First-principles data

At the AM05 level, FeAg [P4/mmm, no. 123] (remark: doubtful: it includes the strain energy of another functional's geometry) shows a mixing energy relative to Ag and Fe in the Fm-3m structure of 437.5 meV per atom.
According to r2SCAN, FeAg3 [Pm-3m, no. 221] (remark: not the ground state; doubtful: it includes the strain energy of another functional's geometry) has a mixing energy relative to Ag and Fe in the Fm-3m structure of 177.2 meV per atom.